DFT results

PBEsol gives Ru2RhAl3 in P4/mmm a volume of 13.2 Å³/atom.

MACE-MPA-0 (machine-learned potential) predicts that Ba3GeO5 in P-43m has a volume of 20.0 Å³/atom.

MACE-MPA-0 (machine-learned potential) gives Cd2MgSe2Te in P3m1 a volume of 31.6 Å³/atom.

HSEsol predicts that TiIn7 in Fm-3m has a volume of 22.7 Å³/atom.